formula, space group, case, functional, remark, result
V2Mg2O7, "P-1, #2", -, PBEsol, -, computed band gap 2.67 eV
AlInPSb, "Pmc2_1, #26", -, r²SCAN, doubtful, electron effective mass 0.28 electron masses
Pt3SeS3Te2, "P3m1, #156", P3m1 atomic arrangement with 17% mixed pairs, HSE06+D3(BJ), -, computed band gap 0.00 eV
BiPb3O6, "R-3, #148", -, r²SCAN, -, volume 16.0 Å³ per atom